Formula & Symmetry & Method & Result \\
\hline
rhombohedral Np6 O12 Pu1 & R-3, No. 148 & r²SCAN & spontaneous magnetization 1.04 T; spin polarization P at the Fermi energy 100 % \\
monoclinic I8 Mn1 Np2 & C2/m, No. 12 & r2SCAN+U+rVV10 & spontaneous magnetization 0.36 T \\
cubic Ag3 Cd4 F12 & Im-3, No. 204 & r²SCAN & spontaneous magnetization 0.039 T; spin polarization P at the Fermi energy -100 % \\
monoclinic Co2 In5 La4 & P2/m, No. 10 & r²SCAN & spontaneous magnetization 0.054 T; spin polarization P at the Fermi energy -20 % \\
monoclinic Ac1 K3 Pu2 S6 & C2/m, No. 12 & r2SCAN+rVV10 & spontaneous magnetization 0.35 T \\
Mn2NbS6 & C2/m & r2SCAN+rVV10 & spontaneous magnetization 0.36 T; spin polarization P at the Fermi energy -74 % \\
monoclinic Fe1 Li5 Ni4 O10 & C2/m, No. 12 & r2SCAN+U & spontaneous magnetization 0.62 T \\
cubic Laves phase UMn2 & - & r²SCAN & spontaneous magnetization 0.69 T; spin polarization P at the Fermi energy -57 % \\
triclinic Ba1 Cr2 Cu1 O8 & P-1, No. 2 & r²SCAN & spontaneous magnetization 0.073 T \\
KCrV2O7 & P2/c & r2SCAN+U & spontaneous magnetization 0.26 T \\
Rb2Ni(SO4)2·6H2O & P21/c & r2SCAN+U & spontaneous magnetization 0.069 T \\
rhombohedral Cr2 Ge1 Mn1 Te6 & R3, No. 146 & r2SCAN+rVV10 & spontaneous magnetization 0.41 T; spin polarization P at the Fermi energy 63 % \\